{"compound": "hydrogenated amorphous carbon (a-C:H, 36 at.% H, C₉₆H₅₄ cell)", "system": "one Xe atom, at one cell's lowest site, centred 2.94 Å from the nearest atom of the undisturbed glass, closest contact Xe to H 2.96 Å", "method": "rev-vdW-DF2 on r2SCAN+rVV10 geometries", "remark": "not checked against measurements; the glass is a bond-switching model", "energy of solution from the gas phase (negative if energetically favourable) [eV]": -0.43}
{"compound": "gas-phase protolysis Ir(acac)(CO)2 + CH3OH → Ir(CH3O)(CO)2 + Hacac", "system": "Hacac: acetylacetone (enol), acac: acetylacetonate", "method": "ωB97M-V//ωB97X-D3(BJ)", "remark": "this method missed its lab check on transition metals' reaction enthalpies", "enthalpy change of the reaction at 298 K [kJ/mol]": 148.5, "reaction free energy ΔG at 100 °C and 1 bar [kJ/mol]": 133.7, "reaction free energy ΔG at 200 °C and 1 bar [kJ/mol]": 129.8, "reaction free energy ΔG at 300 °C and 1 bar [kJ/mol]": 125.9, "reaction free energy ΔG at 400 °C and 1 bar [kJ/mol]": 122.1}
{"compound": "cristobalite-like GeSe2", "space_group": "I-42d", "system": "Sb on Ge's site, with the pure elements as reservoirs", "method": "HSE06", "remark": "not checked against measurements", "formation energy ΔE_f with the Fermi level at the center of the bandgap [eV]": 1.42, "stable charge state q at midgap E_F [e]": -1, "formation energy (charge +1, Fermi level at VBM) [eV]": 0.21, "formation energy (charge 0, Fermi level at VBM) [eV]": 1.43, "formation energy (charge -1, Fermi level at VBM) [eV]": 2.65}
{"compound": "hydroxylated monoclinic ZrO2(-111), with 4.5 bridging OH per nm²", "system": "band of the bend of OH bonded to Hf and Zr (the highest in wavenumber of 3 such; one mode per cell) at the reacting site after the step O-H* + HfCl4 → O-HfCl3* + HCl, 1.3 nm² cell", "method": "PBEsol", "remark": "not checked against measurements; the product may have lower forms; rough, from few k-points", "in-plane IR intensity per cell (x + y) [km/mol]": 85}
{"compound": "copper", "space_group": "Fm3̄m, no. 225", "system": "He trapped at a vacancy, vacancies in equilibrium, under 1 bar of He, if no compound forms", "method": "r2SCAN", "remark": "not checked against measurements", "base-10 logarithm of the solid solubility of helium at 100 °C in atoms per matrix atom": -43.2, "base-10 logarithm of the solid solubility of helium at 400 °C in atoms per matrix atom": -26.6, "base-10 logarithm of the solid solubility of helium at 800 °C in atoms per matrix atom": -18.8}
{"compound": "a-InGaZnO (In:Ga:Zn = 1:1:2)", "system": "O atom (bonded to 1 Ga and 2 Zn at 1.81 to 1.93 Å), defect-free, quenched sample 5", "method": "HSE06 on r2SCAN geometries", "remark": "such values missed their lab check; a learned potential made the glass", "¹⁷O quadrupole coupling C_Q (eQV_zz/h) [MHz]": 3.77}
{"compound": "4H-silicon carbide", "space_group": "P6₃mc, no. 186", "system": "hydrogen interstitial defect, 4H polytype, charge +1, Cs symmetry, local vibrational mode: the 3rd highest of 3, mostly of atoms other than the defect's H, in a phonon gap", "method": "r2SCAN", "kinetic energy fraction of the mode localized on a C neighbor at 1.11 Å from the defect H": 0.61, "kinetic energy distribution (KED) fraction for one silicon atom in the vicinity of the defect": 0.08, "fraction of the mode's kinetic energy localized on the defect's H atom": 0.04}
{"compound": "gas-phase dissociation TiCpMe → TiMe + Cp", "method": "PBE0-D3(BJ)//ωB97X-D3(BJ)", "remark": "not checked against measurements", "0 K bond dissociation energy [eV]": 4.21}
{"compound": "3.5 Cl/nm² at the interface of two hcp Ru(0001) crystals", "system": "listed from the bottom up, close-packed rows parallel", "method": "RPBE", "remark": "the same calculation in r2SCAN missed its lab check; an idealized interface; the parted faces rebuild; a lower structure may exist", "W_sep,min [J/m2]": 2.46}
{"compound": "trinickel silicide", "space_group": "Pm3̄m, no. 221", "system": "diffusion of interstitial carbon, under 1 bar each of CH4 and H2, as if the solution stayed dilute and no compound formed", "method": "RPBE + harmonic transition-state theory on rescaled r2SCAN geometries and vibrations", "remark": "not checked against measurements", "log10 P (permeability in atoms/m/s, T = 100 °C)": -30.7, "log10 P (permeability in atoms/m/s, T = 400 °C)": -4.4, "log10 P (permeability in atoms/m/s, T = 800 °C)": 8.1}
{"compound": "OsAl", "space_group": "Pm3̄m, no. 221", "system": "diffusion of interstitial fluorine, under 1 bar each of HF and H2, as if the solution stayed dilute and no compound formed", "method": "RPBE + harmonic transition-state theory on rescaled r2SCAN geometries and vibrations", "remark": "not checked against measurements", "log10 P (permeability in atoms/m/s, T = 100 °C)": -44.9, "log10 P (permeability in atoms/m/s, T = 400 °C)": -16.9, "log10 P (permeability in atoms/m/s, T = 800 °C)": -3.8}
{"compound": "the reaction WBr5(g) + 9 SiH3Cl(g) → WSi2(s) + 5/2 SiBr2(g) + 9/2 SiCl2(g) + 27/2 H2(g)", "method": "optB88-vdW//rev-vdW-DF2", "remark": "this method missed its lab check, putting depositions too far uphill", "ΔE_elec of reaction [eV]": 5.64, "Gibbs free energy change at 200 °C for gaseous reactants and products each at 1 bar [eV]": -1.24, "Gibbs free energy change at 300 °C for gaseous reactants and products each at 1 bar [eV]": -2.52, "Gibbs free energy change at 400 °C for gaseous reactants and products each at 1 bar [eV]": -3.81}
{"compound": "amorphous ternary oxide containing indium and zinc in a mole ratio of 1 to 1", "system": "In atom (bonded to 6 O; 3.00 Å from the defect) at interstitial H (charge -1; as a hydroxyl; nearest metals Zn at 2.4 Å, Zn at 2.4 Å, Zn at 2.5 Å, In at 2.7 Å and In at 3.0 Å)", "method": "HSE06 on r2SCAN geometries", "remark": "such values missed their lab check, which had only other elements; a learned potential made the glass; it may ionize in a larger cell; metals trap two of the electrons, and in HSE06 such forms are almost never as stable as charge +1", "indium-115 quadrupolar coupling C_Q [MHz]": -335}
{"compound": "amorphous SiO2 with 4.1 OH per nm²", "system": "band of the O-H stretch of OH bonded to Si (2 modes per cell) at the reacting site before the step O-H* + Si(nPr)(OMe)3 → O-Si(nPr)(OMe)2* + MeOH, 1.5 nm² cell", "method": "rev-vdW-DF2", "remark": "not checked against measurements; one small patch, and a learned potential made the glass", "IR intensity per cell with the field normal to the surface [km/mol]": 60}
{"compound": "the reaction cyclo[C(CH3)(SiH)CHCHCHCH]* → cyclo[C(CH3)(Si)CHCHCHCH]* + H* on Si-terminated PtSi(011) (axes b < a < c)", "method": "optB88-vdW//rev-vdW-DF2", "remark": "not checked against measurements", "reaction energy relative to isolated adsorbed species, without coadsorbate interactions [eV]": -0.24}
{"compound": "single gas-phase pair of neutral Be and Ca atoms", "system": "lowest electronic state found, spin-unrestricted", "method": "scalar-relativistic r2SCAN", "expectation value of S² at a separation of 0.3 Å": 2.00, "expectation value of S² at a separation of 0.35 Å": 0.00, "expectation value of S² at a separation of 0.4 Å": 0.00, "expectation value of S² at a separation of 0.45 Å": 2.00, "expectation value of S² at a separation of 0.5 Å": 2.01, "expectation value of S² at a separation of 0.6 Å": 2.01}